Computed values

| Crystal | Case | Theory | Remark | ⁶⁷Zn Fermi contact parameter a [MHz] | b(⁶⁷Zn) (hyperfine convention A∥ = a + 2b) [MHz] |
|---|---|---|---|---|---|
| OZn | In incorporated on the Zn sublattice complexed with N incorporated on the O sublattice, charge +1, spin 1/2, about C1 symmetry, nucleus: Zn with 3 O at 1.93 to 1.96 Å and 1 N at 2.12 Å, 2.12 Å from the atom with the most spin | DD-PBE0 on HSE06 geometries | the isotropic part lacks core polarization | -28.5 | 10.3 |